First-principles data

| Compound | System | Theory | Shortest interfacial W-Al bond, adsorbate W to substrate Al [Å] | Shortest interfacial N-Al bond, adsorbate N to substrate Al [Å] | Largest adsorption-induced change in W-N bond length [Å] | Largest adsorption-induced change in C-N bond length [Å] |
|---|---|---|---|---|---|---|
| W(NtBu)2(NMe2)2 adsorbed on bare Al(111) | intact molecule, surface coverage 0.69 nm^-2 | r²SCAN+rVV10 | 3.16 | 2.03 | 0.239 | 0.030 |